1. Ca3Co2O7 (Cmc2_1): r2SCAN+U average spin moment ms per Co site including the moments it induces 1 μ_B